| Compound | Symmetry | Case | Theory | Remark | Result | experimental value |
|---|---|---|---|---|---|---|
| fcc Pd (001) | - | film thickness 13.7 Å | rVV10 | doubtful: it includes the strain energy of another functional's geometry | surface energy per unit area 1.8 J m⁻² | Pd (fcc, Fm-3m): mean surface energy 2.1 J/m² |
| LiVF3 | R3c | - | PBEsol+U | - | magnetization M 0.6 μB/atom | - |
| osbornite (NTi) | - | (110) surface plane, film thickness 6.0 Å | WC | - | DOS within ~0.2 eV of E<sub>F</sub> 0.535 states/eV per atom | - |
| rucklidgeite (Bi<sub>2</sub>PbTe<sub>4</sub>) | - | 2D slab, 2-layer | PBE | - | E<sub>vac</sub> − E<sub>CBM</sub> 4.5 eV | - |